{"compound": "Ca2CuO3", "space_group": "Immm", "system": "+2.4% shear strain between [001] and [100]", "method": "r²SCAN", "density of states within about 0.2 eV of the Fermi level [states/eV per atom]": 0.115, "energy relative to the unstrained cell [meV/atom]": 1.113, "shear stress [GPa]": 1.186}
{"compound": "IrCuAl2", "space_group": "Cmmm", "method": "SevenNet-l3i5 (machine-learned potential)", "shear modulus (Hill average) [GPa]": 53.19, "Young's modulus (Hill average) [GPa]": 141.3, "Poisson's ratio (Hill average)": 0.328, "longitudinal speed of sound in a polycrystal [km/s]": 5.141, "transverse speed of sound in a polycrystal [km/s]": 2.601, "elastic Debye temperature [K]": 342.0}
{"compound": "Sc2GeSiO7", "space_group": "Cm", "method": "GGA-PBEsol", "remark": "doubtful", "hole mass (harmonic mean over directions) [m_e]": 2.946}
{"compound": "MgCd2TeO6", "space_group": "Fm-3m", "method": "r²SCAN", "lowest optical phonon at the zone centre (negative if imaginary) [cm⁻¹]": -311.0}
{"compound": "TaGeSi", "space_group": "P3212", "system": "+2% biaxial strain in the (11-20) plane", "method": "r²SCAN", "density of states within about 0.2 eV of the Fermi level [states/eV per atom]": 0.377}
{"compound": "TiPtNi2Si4", "space_group": "Pm", "method": "LDA", "calculated band gap [eV]": 0.0}
{"compound": "H", "space_group": "Cmmm", "system": "sheared by +0.75% between the [010] and [100] axes", "method": "PET-OMAD-S+D3(BJ) (machine-learned potential)", "remark": "doubtful: it relaxed to a cell whose proportions differ from the given one's by over 8%", "energy relative to the unstrained cell [meV/atom]": -0.002, "shear stress [GPa]": 0.000}
{"compound": "CuPt-ordered InGaSb2", "space_group": "R3m", "method": "RPBE", "remark": "doubtful: it includes the strain energy of another functional's geometry", "formation energy [eV/atom]": -0.1}
{"compound": "Co4SnP", "space_group": "P-6m2", "method": "GGA-PBE", "volume [Å³/atom]": 12}
{"compound": "Bi2RuFeO6", "space_group": "R3", "system": "+1.2% [0001] uniaxial strain", "method": "r²SCAN", "density of states within about 0.2 eV of the Fermi level [states/eV per atom]": 0.596, "spin polarisation near the Fermi level [%]": 2.13, "largest spin moment on one atom [μB]": 3.924}
{"compound": "hexagonal Na3Sb", "space_group": "P63/mmc", "system": "external pressure of 1 GPa", "measured": "Na3Sb (α, P63/mmc) at ambient pressure: band gap 1.1 eV", "method": "GW (G0W0 from PBE)", "calculated band gap [eV]": 1.1}
{"compound": "MoFeGe", "space_group": "Pnma", "method": "GGA-PBE", "formation energy [eV/atom]": -0.1}
{"compound": "CuBr", "system": "sheet", "method": "GFN1-xTB (tight binding)", "calculated smallest direct gap [eV]": 3.129}
{"compound": "Sc3AlN4", "space_group": "P2/c", "method": "MACE-MPA-0 (machine-learned potential)", "volume [Å³/atom]": 11}
{"compound": "MgLu2O4", "space_group": "I4/mmm", "system": "external pressure of 6 GPa", "method": "HSE06@PBE", "calculated band gap [eV]": 5.2}
{"compound": "Ca3GeAs", "space_group": "Pm-3m", "method": "MS2", "calculated band gap [eV]": 0.0}
{"compound": "MgBrI", "space_group": "P3m1", "system": "+0.8% [11-20] uniaxial strain", "method": "PBE+D3(BJ)", "lattice constant a [Å]": 3.984, "lattice constant c [Å]": 6.517, "density [g/cm³]": 4.263, "mean distance to the nearest neighbour [Å]": 2.764, "shortest distance from I to its first shell of neighbours [Å]": 2.874, "longest distance from I to its first shell of neighbours [Å]": 2.884}
{"compound": "InAlAsSb", "space_group": "R3m", "method": "GGA-PBE", "volume [Å³/atom]": 30}
{"compound": "Ag3In", "space_group": "P-3m1", "system": "+2.4% equibiaxial strain in (0001)", "method": "GGA-PBEsol", "remark": "doubtful", "mean Fermi velocity [10⁵ m/s]": 10.92, "energy relative to the unstrained cell [meV/atom]": 9.847}
{"compound": "Hf2GeSiO8", "space_group": "Cmm2", "method": "r²SCAN", "remark": "doubtful: it includes the strain energy of another functional's geometry", "formation energy [eV/atom]": -3.0}
{"compound": "Li2CuW2O8", "space_group": "P-1", "system": "+3% uniaxial strain along [100], other dimensions held", "method": "GGA-PBE", "remark": "doubtful", "hole mass (harmonic mean over directions) [m_e]": 1.586}
{"compound": "YInN2", "space_group": "P4/mmm", "method": "PET-MAD-S 1.6 (machine-learned potential)", "volume [Å³/atom]": 14}
{"compound": "W2V2SeTe7", "space_group": "P3m1", "system": "keeping the W2Mo2SeTe7 lattice", "method": "r²SCAN", "net magnetic moment [μB/atom]": 0.2}
{"compound": "AuAg", "space_group": "P4/mmm", "method": "EAM (force field)", "shear modulus (Hill average) [GPa]": 34.49, "Young's modulus (Hill average) [GPa]": 95.47, "Poisson's ratio (Hill average)": 0.384, "longitudinal speed of sound in a polycrystal [km/s]": 3.481, "transverse speed of sound in a polycrystal [km/s]": 1.511, "elastic Debye temperature [K]": 198.6}